DFT results

Crystal & System & Method & Remark & Energy of the transition state less that on the clean surface, both relative to the gas [eV] \\
\hline
H2O* → OH* + H* on Mo(321) precovered with 10.8 F/nm² & supercell area of 1.11 nm² & optB88-vdW//rev-vdW-DF2 & the same calculation in rev-vdW-DF2 missed its lab check on clean surfaces' barriers; the barrier may be too high, as the path starts above the reactants' lowest state; the layer rearranges into a higher form than its reference, and a lower one may exist; it binds differently on the clean surface & 0.83 \\
the reaction SiH4* → SiH3* + H* on Ni/Si-terminated NiSi(111) precovered with 1.9 Me-amd per nm² & 1.54 nm² cell, Me-amd: N,N'-dimethylacetamidinate & r2SCAN+rVV10//rev-vdW-DF2 & the same calculation in rev-vdW-DF2 missed its lab check on clean surfaces' barriers; the search may have missed a lower arrangement of the layer; the clean surface's cell may differ in width; the clean surface's value is doubtful; it binds differently on the clean surface & 0.06 \\
reaction Rh(EtCp)(cod)* + O* → Rh(cyclo[C(CHCH3)CHCHCHCH])(cod)* + OH* on Rh(111) precovered with 7.6 O per nm² & 1.57 nm² cell, cod: 1,5-cyclooctadiene & rev-vdW-DF2 & this method missed its lab check on clean surfaces' barriers; the layer has a lower arrangement that the search missed; the search may have missed a lower arrangement of the layer; it binds differently on the clean surface; the clean surface's cell may differ in width & 0.82 \\
reaction AlCl3* → AlCl2* + Cl* on Al-terminated RuAl(100) precovered with 1.9 tmm per nm² & 1.07 nm² cell, tmm: trimethylenemethane & r2SCAN+rVV10//rev-vdW-DF2 & the same calculation in rev-vdW-DF2 missed its lab check on clean surfaces' barriers; the saddle has no imaginary mode on a rigid slab; the saddle is mainly another motion than the bond's breaking; the clean surface's value is doubtful & 0.57 \\
reaction Al(C2H5)3* → Al(C2H5)2* + C2H5* on Al-terminated γ-TiAl(110) precovered with 7.3 Br per nm² & supercell area of 1.37 nm² & optB88-vdW//rev-vdW-DF2 & the same calculation in rev-vdW-DF2 missed its lab check on clean surfaces' barriers; the layer has a lower arrangement that the search missed; the saddle has no imaginary mode on a rigid slab; the surface itself rearranges; may include a further rebuilding of the surface; the saddle is mainly another motion than the bond's breaking; the clean surface's value is doubtful; it binds differently on the clean surface & 0.04 \\
reaction Ir(EtCp)(chd)* → Ir(chd)* + (EtCp)* on Ir(111) precovered with 5.6 CO per nm² & 1.61 nm² cell, chd: 1,3-cyclohexadiene & RPBE//rev-vdW-DF2 & DFT didn't follow the whole path; the saddle is mainly another motion than the bond's breaking; the clean surface's value is doubtful & 1.19 \\
the reaction Cu(Me-amd)* → Cu(CH3NC(CH3)NCH2)* + H* on Al-terminated θ-CuAl2(001) precovered with 21.9 Cu per nm² & 1.46 nm² cell, Me-amd: N,N'-dimethylacetamidinate & rev-vdW-DF2 & this method missed its lab check on clean surfaces' barriers; the layer has a lower arrangement that the search missed; the surface itself rearranges; counts from the reactant's rearranged layer; the top may be too high, as its layer is in a higher form than the reactant's; the layer is metastable; the clean surface was searched harder than the layer; the clean surface's value is doubtful & 0.62 \\
SiH3N(CH3)2(ads) → SiH2N(CH3)2(ads) + H(ads) on C54 TiSi2(111) (Si termination, N(CH3)2 precoverage 3.7 nm⁻²) & supercell area of 1.36 nm² & optB88-vdW//rev-vdW-DF2 & the same calculation in rev-vdW-DF2 missed its lab check on clean surfaces' barriers; the layer rearranges into a higher form than its reference, and a lower one may exist; it binds differently on the clean surface & 1.01 \\